Calculated properties

crystal & system & theory & remark & change in m$_{opt}$ with SOC relative to without SOC (undoped host, RBA, matched hole density) [%] \\
\hline
BAs (space group F-43m) doped with Mg to 2.3×10²¹ cm⁻³ (6.25% substitution of B) & periodically repeated neutral dopants, lattice constants fixed at the undoped r2SCAN values & DFT (r2SCAN) & the same calculation in HSE06 missed its lab check & 6 \\